| Formula | Space group | Method | Result |
|---|---|---|---|
| hexagonal V$_4$Al$_{23}$ | #194 | r²SCAN | average self-force constant of V 223 N/m; average self-force constant of Al 109 N/m |
| AgCu2F6 | C2/m | r²SCAN | average self-force constant of Ag 104 N/m; average self-force constant of Cu 255 N/m; average self-force constant of F 94 N/m |
| monoclinic Cu$_2$In$_2$SeS$_3$ | #5 | r²SCAN | average self-force constant of Cu 56 N/m; average self-force constant of In 146 N/m; average self-force constant of Se 132 N/m; average self-force constant of S 139 N/m |
| monoclinic SrAg$_2$GeSe$_2$S$_2$ | #5 | r²SCAN | average self-force constant of Ag 52 N/m; average self-force constant of Sr 41 N/m; average self-force constant of Ge 237 N/m; average self-force constant of Se 110 N/m; average self-force constant of S 117 N/m |
| RbAuO2 | Cmcm | r²SCAN | average self-force constant of Rb 39 N/m; average self-force constant of Au 478 N/m; average self-force constant of O 207 N/m |
| ZnVSF5 | P-1 | r2SCAN+U | average self-force constant of Zn 150 N/m; average self-force constant of V 460 N/m; average self-force constant of S 168 N/m; average self-force constant of F 126 N/m |
| rhombohedral ZnAlPS | #160 | r²SCAN | average self-force constant of Zn 102 N/m; average self-force constant of Al 192 N/m; average self-force constant of P 208 N/m; average self-force constant of S 150 N/m |
| tetragonal La$_2$CuZnAs$_2$O$_2$ | #115 | r²SCAN | average self-force constant of La 174 N/m; average self-force constant of Cu 51 N/m; average self-force constant of Zn 79 N/m; average self-force constant of As 109 N/m; average self-force constant of O 137 N/m |